First-principles data

Formula, Space group, Case, Functional, m_e* [m0]
InGa3Al2N6, P3m1, -1% biaxial strain in the (11-20) plane, GGA-PBEsol, 0.21